DFT results

Crystal	Symmetry	lab value	Theory	Result
PbSr3Se4	Pmmm	-	r2SCAN	lowest optical phonon at the zone centre (negative if imaginary) 23.29 cm⁻¹; mean electronic relative permittivity 6.315; long-wavelength refractive index (mean over directions) 2.513
cubic strontium dichloride	-	band gap = 7.5 eV	WC	calculated band gap 5.19 eV
SrLaPd2	P4/mmm	-	WC	density of states within about 0.2 eV of the Fermi level 0.519 states/eV per atom
ordered Rb0.5Na0.5AgSe	P-3m1	-	PET-MAD-S 1.6 (machine-learned potential)	shear modulus (Hill average) 15.04 GPa; Young's modulus (Hill average) 38.70 GPa; elastic constant C11 78.35 GPa; elastic constant C12 35.81 GPa; elastic constant C13 18.76 GPa; elastic constant C33 24.70 GPa